Calculated properties

* hexagonal La$_{2}$O$_{3}$ (space group #164), F–Si defect pair (F$_{\mathrm{O}}$–Si$_{\mathrm{La}}$), charge +1, spin 1/2, on the O site with 6 La at a mean 2.73 Å, about C1 symmetry, nucleus: La with 7 O at 2.40 to 2.86 Å, 3.8 Å from the atom with the most spin: PBEsol on HSE06 geometries (remark: this charge is never the stable one; the cell is far too small for this state) atomic spin population (Voronoi partitioning) 0.119 electrons
* polar orthorhombic HfO$_{2}$ (space group #29), F–N defect pair (F$_{\mathrm{O}}$–N$_{\mathrm{O}}$), charge -1, spin 1/2, on the O site with 3 Hf at a mean 2.10 Å and the O site with 4 Hf at a mean 2.18 Å, about C1 symmetry, nucleus: F with 3 Hf at 2.15 to 2.31 Å, part of the defect, 2.15 Å from the atom with the most spin: PBEsol on HSE06 geometries (remark: this charge is never the stable one; the electron may be partly the host's own) atomic spin population (Voronoi partitioning) 0.009 electrons